wurtzite AlN (space group P63mc), Si on Al's site next to Y on Al's site, charge 0, spin 1/2, about C1 symmetry, nucleus: Al with 4 N at 1.88 to 1.90 Å, 3.12 Å from the atom with the most spin by DD-PBE0 on HSE06 geometries => ²⁷Al CQ -2.25 MHz, Voronoi spin population of the atom 0.018 electrons
alpha-Al₂O₃, Al-site Be, charge +2, spin 3/2, about C3 symmetry, nucleus: Al with 6 O at 1.85 to 1.97 Å, 3.41 Å from the atom with the most spin, mean of 3 alike by PBEsol on HSE06 geometries => ²⁷Al CQ 1.80 MHz, Voronoi spin population of the atom 0.000 electrons